Simulation summary

Calculations on full-Heusler MnRh2Sb (space group Fm-3m) with SevenNet-l3i5 (machine-learned potential) yield a formation energy of -0.4 eV per atom.